At the GGA-PBE level, GdMoB₃ (P2₁/m, #11) shows a total magnetic moment per atom of 0.00 μB/atom.
According to GGA-PBEsol, PbHgF6 (I4122) has a total magnetic moment per atom of 0.00 μB/atom.
At the r²SCAN level, Li₂CuGe (F-43m, #216) shows a cell volume per atom of 12.9 Å^3/atom.
According to r²SCAN+rVV10, CaHgO₂ (R-3m, #166) has a total magnetic moment per atom of 0.00 μB/atom.
According to GGA-PBE, NiSi₂P₃ (Imm2, #44) has a total magnetic moment per atom of 0.00 μB/atom.
According to r²SCAN+rVV10, Rb2TcNCl5 (I4/mmm) has a density of 3.17 g/cc, a ΔE vs. competing phases of 21 meV/atom and a cohesive energy of 3.75 eV/atom.
At the r²SCAN level, EuGaO3 (Pnma) shows a maximum local magnetic moment of 5.98 μ_B, a magnetisation μ_0M of 1.24 T and an energy change from FM to the most stable non-FM ordering of 4 meV per magnetic atom.
At the GGA-PBE level, Mn₃Fe₂B₂ (Amm2, #38) shows a total magnetic moment per atom of 1.25 μB/atom.